Computed values

According to DFT (r2SCAN), the (100) facet of BeZn$_{2}$Te$_{3}$ (space group Imm2, no. 44) (10.4 Å thick layer) has an E$_{surf}$ of 0.34 J m⁻². According to DFT-PBEsol, the (100) facet of Rb$_{2}$NiAs$_{2}$ (space group Cmcm, no. 63) (13.5 Å thick layer) has a computed energy band gap of 0.00 eV. According to DFT-PBEsol, a neutral vacancy on the Ir sublattice (V$_{\mathrm{Ir}}$) in Cs$_{2}$IrF$_{6}$ (space group Fm$\bar{3}$m, no. 225) (36-atom supercell, referenced to the pure elements) has an E$_{f}$ of 7.28 eV. At the DFT (r2SCAN) level, the (100) facet of Mn$_{5}$Ge (space group Cmmm, no. 65) (3.7 Å thick layer) (remark: doubtful) shows a work function Φ of 4.27 eV. At the hybrid DFT (HSE06) level, Cs$_{2}$TaF$_{2}$Br$_{4}$ (space group C2/m, no. 12) (remark: doubtful: it includes the strain energy of another functional's geometry) shows a formation enthalpy of -2.08 eV per atom. According to PBEsol+DMFT, Cl incorporated on the O sublattice (Cl$_{\mathrm{O}}$) in SrRu$_{2}$O$_{6}$ (space group P$\bar{3}$1m, no. 162) (1 out of 18) has a largest paramagnetic-state d-shell local moment at long times of 2.151 Bohr magnetons and a largest instantaneous d-shell magnetic moment of 2.523 Bohr magnetons. According to N12, Ni6AlCu (space group C2/m) has a magnetization M of 0.15 μ_B/atom. At the DFT-PBEsol level, the (10-10) surface of Mg3Y3Pd2Au (space group P-62m) (6.4 Å film) shows a work function Φ of 3.15 eV. At the HISS level, the (11-20) surface of MgLaCu2Ga2 (space group P-3m1) (8.5 Å film) shows a work function Φ of 3.85 eV. At the DFT (r2SCAN) level, FrVTe2 (space group C2/c) shows a unit cell dimension a of 8.362 Å, a length of lattice vector b of 13.92 Å, a unit-cell parameter c of 6.425 Å, a density ρ of 5.107 g cm⁻³, a mean nearest-neighbour distance of 2.966 Å and a conventional-cell β of 113.0 °. According to r2SCAN+D3(BJ)-ATM, the (101) facet of Sc$_{5}$Ag$_{4}$Zn (space group P4/mmm, no. 123) (9.9 Å thick layer) has a computed energy band gap of 0.00 eV. According to DFT-PBEsol, a neutral Cd vacancy (site 4 of 4) in Mg3Cd4S6Se (space group Cm) (28-atom cell) (remark: doubtful: the moment doesn't fit the electron count, so bands are partly filled on this k-mesh) has a computed largest spacing between adjacent energy levels near the Fermi level of 1.704 eV and a computed gap between the highest occupied and lowest unoccupied levels of 0.000 eV. At the hybrid DFT (HSE06) level, a neutral vacancy on the Ag sublattice (V$_{\mathrm{Ag}}$) in Rb$_{2}$AgAuH$_{6}$ (space group I4/mmm, no. 139) (40-atom supercell) (remark: doubtful: the run may have ended in a false, metastable or unconverged electronic or spin state) shows a computed largest spacing between adjacent energy levels near the Fermi level of 1.254 eV, a computed gap between the highest occupied and lowest unoccupied levels of 1.014 eV and a largest atomic spin magnetic moment of 0.124 Bohr magnetons. At the hybrid DFT (HSE06) level, Pt incorporated on the Pd sublattice (Pt$_{\mathrm{Pd}}$) in Y$_{3}$PdAg$_{2}$ (space group P$\bar{3}$m1, no. 164) (1 out of 6) shows a density of states within about 0.4 eV of the Fermi energy of 0.551 states/eV per atom. At the hybrid DFT (HSE06) level, N incorporated on the O sublattice (N$_{\mathrm{O}}$) (site 5 of 5) in MgZrTiO$_{5}$ (space group Cmc2$_{1}$, no. 36) (dopant: N, 10%) shows a unit cell dimension a of 3.831 Å, a length of lattice vector b of 10.10 Å, a unit-cell parameter c of 10.33 Å, a mean dopant–neighbour distance over the 3 closest atoms of 2.166 Å and a volume change per atom of 1.511 %. According to WC, Sn incorporated on the P sublattice (Sn$_{\mathrm{P}}$) in CaAuP (space group P6$_{3}$/mmc, no. 194) (1 out of 8) (remark: doubtful) has a net spin magnetic moment per cell of 0.454 Bohr magnetons and a largest atomic spin magnetic moment of 0.071 Bohr magnetons.